crystal & space group & theory & result \\
\hline
RaAlInTe$_{4}$ (radium aluminum indium telluride) & I222 & hybrid DFT (HSE06) & a-axis lattice constant 6.956 Å; unit-cell edge length b 8.750 Å; lattice parameter c 8.886 Å; D$_{calc}$ 5.393 g/cm3; mean nearest-neighbor separation 2.815 Å; min. Ra–1NN distance 3.705 Å \\
PtAg$_{3}$ intermetallic & Pm-3m & DFT-LDA & average DOS within approximately ±0.4 eV of the Fermi level 0.337 states/eV per atom \\
Zn3CoN & P4/mmm & DFT (PBEsol) & polycrystalline shear wave velocity 1.962 km/s; Θ$_{D}$ (elastic) 286.6 K \\
WTi3Si4 & Pmm2 & HSEsol & theoretical electronic band gap 0.0 eV \\